Simulation summary

According to DD-PBE0, substitutional Cl at the O site in a-InGaZnO with In:Ga:Zn = 1:3:2 (at an O site originally bonded to Ga at 1.89 Å, Zn at 1.99 Å, Zn at 1.99 Å, Zn at 2.00 Å) (remark: a learned potential made the glass; not checked against measurements; one site in one model; includes a lasting rearrangement of the glass) has a ΔE for filling V_O with ½Cl2 (q = 0 → +1, E_F = E_CBM, negative if favorable) of -1.42 eV and a ΔE for filling V_O with ½Cl2 (q = +2 → +1, E_F = E_CBM, negative if favorable) of -1.96 eV.

According to RPBE//r²SCAN+rVV10, the reaction AsH3(g) → AsH2* + H* (dissociative adsorption) at the two atoms of one dimer (bare Ge and bare Ge) on clean Si(001)-2×1, with its top layer of Ge (2.36 nm² cell) (remark: r2SCAN+rVV10 missed its lab check on barriers) has an E_a (relative to the adsorbed state) of 0.73 eV, an energy of the transition state above the separated reactants of 0.50 eV and an E_a,rev of 1.54 eV.

According to DD-PBE0 on HSE06 geometries, the fluorine-vacancy pair (FN–VGa) in gallium nitride (GaN) (charge +2, spin 3/2, about Cs symmetry, nucleus: Ga with 4 N at 1.93 to 1.94 Å, 1.93 Å from the atom with the most spin, mean of 2 alike, the higher in isotropic coupling's size of 2 such) (remark: a state with opposed spins is lower; the ground state is unsure) has a ⁶⁹Ga quadrupole coupling constant of 8.35 MHz and a site spin magnetisation (Voronoi-cell integration) of -0.003 electrons.

At the HSE06 on r²SCAN geometries level, an extra ruthenium atom in organosilicate glass (SiCOH) with one methyl group per three Si (charge -1, Fermi level at mid-gap, mean over cells' lowest sites) (remark: not checked against measurements; the glass is a bond-switching model) shows an incorporation energy relative to an isolated Ru atom of 0.72 eV.

According to r²SCAN+rVV10, Sb/1H-WSe2 free-standing monolayer with a four-Se vacancy cluster made of two adjacent empty columns (one Sb atom) (where it lands) has a net atomic charge of Sb from Bader analysis of 0.05 e, a Hirshfeld atomic spin moment, Sb of 0.24 Bohr magnetons, a total magnetic moment of 1 Bohr magnetons and a shortest antimony–tungsten distance of 2.74 Å.

According to r²SCAN+rVV10, HF-adsorbed fluorinated β-Ga2O3(010) (2.9 HF nm⁻², rearranged termination with terminal and bridging F) (1.37 nm² cell) (remark: a rebuilt layer, which a real surface needn't reach) has a mean atoms-in-molecules (AIM) charge by Bader partitioning for added F with Ga coordination number 1 of -0.74 e and an average F–Ga distance for added F with 1 bonded Ga neighbours of 1.761 Å.

According to ωB97M-V/SMD//B3LYP-D4, Si–N bond cleavage by aqueous OH⁻ in the silicon nitride cluster model Si(NHSiH3)(OH)2-NHSiH3 (3 further explicit waters, etchant at 1 mol/L, an alternative to the lowest path found, associative path) (remark: this method missed its lab check; ωB97M-V's Si-N barriers are far below those from measured etch rates) has a ΔG‡ at 25 °C (maximum rise in G from the reactants or any prior minimum) of 69.1 kJ/mol.

At the transition-state theory on r²SCAN+rVV10 level, the reaction SiH2Cl2(g) → SiH2Cl* + Cl* (dissociative adsorption) at the two atoms of one dimer (bare Si and bare Si) on Si(001)-(2×1) with spectator H adatoms and a single C atom in the closest equivalent top-layer site without a direct bond to the reaction site (2.36 nm² cell) (remark: this method missed its lab check on barriers) shows a log10(rate/s⁻¹) per free site from the gas at 1 Torr, 400 °C of 2.9, a log10(rate/s⁻¹) per free site from the gas at 1 Torr, 600 °C of 2.6, a log10(rate/s⁻¹) per free site from the gas at 1 Torr, 800 °C of 2.5, a log10(rate/s⁻¹) per free site from the gas at 1 Torr, 1000 °C of 2.4, a log10 k (s⁻¹) for barrier crossing from the adsorbed state, 400 °C of 10.8 and a log10 k (s⁻¹) for barrier crossing from the adsorbed state, 600 °C of 11.0.

At the LDA level, anatase-phase TiO2 ((101) film at -0.5% biaxial strain, space group C2/m, the ideal anatase cell's axes) (remark: the same calculation in PBEsol on the r2SCAN+rVV10 structure missed its lab check) shows an electronic dielectric constant along a of 6.85, a high-frequency relative permittivity ε_∞ in the b direction of 6.95 and a cc component of the high-frequency dielectric tensor ε_∞ of 6.27.

According to r²SCAN+rVV10, MoCl5 adsorbed on bare RuO2(110) (coverage 0.85 per nm², intact) (remark: the slab's magnetism is unchecked; the slab's magnetism is probably much exaggerated; at best metastable, as a reacted form is lower in r2SCAN+rVV10) has a substrate deformation energy E_def,sub of 0.20 eV, an adsorbate strain energy (distortion/interaction analysis) of 0.33 eV, an adsorbate-surface interaction energy E_int at the adsorbed geometry of -2.87 eV, an adsorption energy contribution from nonlocal vdW correlation of -0.57 eV, a zero-point vibrational energy difference upon adsorption of 0.02 eV and a highest harmonic ν̃ of the adsorbate of 436 cm^-1.

According to r²SCAN+rVV10, a free-standing (112) film of 8 cation layers cut from tetragonal (P42/nmc) HfO2 (indexed on a 3.6 × 3.6 × 5.2 Å cell, with 1 × (O added as a peroxide) on each face per 36 Å² cell) (remark: not checked against measurements; the k-mesh can miss a band edge) has a higher of the two faces' vacuum levels minus the valence band edge energy of 6.96 eV, an ionization energy (IE) on the side with the lower vacuum energy of 5.90 eV, an EA (higher-vacuum-level surface) of 3.84 eV, an electron affinity (E_vac − E_C), lower-E_vac surface of 2.78 eV and a calculated band-gap energy (counting any surface states) of 3.12 eV.

At the DD-r²SCAN level, carbon at an interstitial site (C_i) in β-silicon nitride (net spin 1 μB at charge -1 and 0 μB at charge -2, in a metastable form at charge -2) shows a (−/2−) defect level above the top of the valence band of 4.41 eV and a (−/2−) defect level below the bottom of the conduction band of 2.54 eV.

According to transition-state theory on optB88-vdW//r²SCAN+rVV10, the reaction Mo(NtBu)2(NMe2)2 → Mo(NtBu)2(NMe2)* + NMe2* (Mo(NtBu)2(NMe2)2 = bis(tert-butylimido)bis(dimethylamido)molybdenum) at a full inhibitor layer of butylphosphonic acid (bound by BuPO3H2 → PC4H10O3* + ½ H2; 5.4 per nm²) on W (110), bare (1.48 nm² cell, gas at 10 Pa) (remark: not checked against measurements; a surface atom is drawn up, over an unknown barrier; from a constrained structure, not a true saddle; its electronic state is in doubt; the final products' energy is unknown; with estimated vibrations) has a log10 of the net rate per site in s⁻¹ at 150 °C, ignoring competing reactions of -125.2, a log10 of the net rate per site in s⁻¹ at 250 °C, ignoring competing reactions of -102.5 and a log10 of the net rate per site in s⁻¹ at 350 °C, ignoring competing reactions of -87.1.

According to B2GP-PLYP-D3(BJ)//ωB97X-D3(BJ), the gas-phase dissociative electron attachment e⁻ + SiH2(PMe3) → SiH(PMe3) + H⁻ (remark: not checked against measurements) has an E_th (thermochemical, 0 K) of 2.64 eV.

According to LDA, Li-Ti co-doped wurtzite GaN with 2.08% Li and 4.17% Ti on the cation sites (stress-free, one quasi-random Ga45Ti2LiN48 cell) (remark: not checked against measurements) has a longitudinal bulk acoustic wave velocity along the c axis, open circuit of 7.96 km/s.

According to PBE0-D3(BJ), the gas-phase reaction SnCpMe3 → SnCpMe2 + Me has a r(Sn-C), leaving ligand, reactant geometry of 2.148 Å, a total Wiberg-Mayer bond order to the leaving ligand of 0.87, a relaxed force constant of the bond that breaks of 210 N/m, a Bader charge of the leaving ligand in the reactant of -0.39 e and a vertical electronic dissociation energy (unrelaxed fragments) of 326 kJ/mol.

At the rev-vdW-DF2//r²SCAN+rVV10 level, the reaction N-H* + Ru(EtCp)2 → N-Ru(EtCp)* + EtCpH (Ru(EtCp)2 = bis(ethylcyclopentadienyl)ruthenium) on amorphous Si2N2O with 1.7 NH2, 3.4 OH and 3.4 NH per nm² (1.18 nm² cell) (remark: r2SCAN+rVV10 missed its lab check on barriers; its edge-sharing tetrahedra may be unusually reactive; one patch of a glass that a learned potential made; the slab has a lower form) shows an activation energy E_a referenced to the adsorbed state of 2.16 eV and a saddle-point energy relative to the isolated reactants of 1.32 eV.

According to HSE06, OH on Te's site in free-standing monolayer 2H-MoTe2 (remark: the same atoms are lower as another defect; such sites, shapes and spins missed their lab check) has a net spin magnetic moment (q = +1) of 0.0 Bohr magnetons.

At the r²SCAN with spin–orbit coupling + Boltzmann transport level, PtLi (P-6m2) (remark: the same calculation in r2SCAN missed its lab check) shows a phonon-limited electrical resistivity along a at 373 K of 5.42 μΩ-cm, a phonon-limited electrical resistivity along c at 373 K of 18.1 μΩ-cm and a phonon-limited electrical resistivity at 373 K, averaged over directions of 7.07 μΩ-cm.

At the a collision-limit estimate on ωB97M(2)//PBE0-D3(BJ) level, the gas-phase reaction CrI3 → CrI2 + I (remark: not checked against measurements) shows a log10 of an upper bound on the high-pressure rate constant in s⁻¹ at 200 °C of -1.6, a log10 of an upper bound on the high-pressure rate constant in s⁻¹ at 300 °C of 1.6 and a log10 of an upper bound on the high-pressure rate constant in s⁻¹ at 400 °C of 3.9.

At the ωB97M-V//ωB97X-D3(BJ) level, the gas-phase dissociative ionization e⁻ + GeMe3(OiPr) → GeMe3⁺ + OiPr + 2 e⁻ (remark: not checked against measurements) shows an E_th (thermochemical, 0 K) of 10.29 eV.

At the r²SCAN+rVV10 with PBEsol's Born charges and ε∞ level, RP Ca3Ti2O7 (stress-free, space group Cmc21, the ideal Ruddlesden-Popper cell's axes a ≤ b, single domain at 0 K and fixed strain) (remark: this method missed its lab check; the cell is polar, so this may be a frozen ferroelectric's response) shows a static relative permittivity along the a axis of 94.0, a static ε_r along b of 94.0 and a c-axis static κ of 25.8.

At the transition-state theory on r²SCAN+rVV10 level, the reaction [C2H6N]* + MoO2Cl2 → Cl* + [C2H6N]MoO2Cl at a full inhibitor layer of (dimethylamino)trimethylsilane (bound by SiMe3(NMe2) → SiC3H9* + C2H6N*; 0.7 per nm²) on dehydrated amorphous SiO2 with 1.4 free OH groups per nm² and strained, exposed Si atoms (1.45 nm² cell, gas at 10 Pa) (remark: not checked against measurements; one patch of a glass that a learned potential made; the slab has a lower form; with estimated vibrations) shows a log10 of the attempt frequency for reaction from the adsorbed state in s⁻¹ at 400 °C of 12.4 and a log k (base 10, k in s⁻¹) for the surface reaction from the adsorbed state at 400 °C of -2.7.

According to r²SCAN, Cl substituting for Al at the metastable form of the coincidence interface of IrAl(110) with O-terminated α-quartz SiO2(0001) (most stable site, one solute atom per 1.27 nm², matched at 10:6 surface cells, rotated by 0°, SiO2 strained by 1.4% and -0.6%) (remark: an idealized interface, with no sites tried inside the SiO2; the partner has distorted; the clean interface may be only metastable; the host has moments that may be an artifact) has a minimum Cl-Ir distance from the solute of 2.38 Å, a minimum Cl-O distance from the solute of 2.99 Å, a minimum Cl-Al distance from the solute of 3.09 Å, a minimum Cl-Si distance from the solute of 3.18 Å, a Bader charge of the Cl solute of -0.44 e and a Cl solute Voronoi volume of 21.0 Å^3.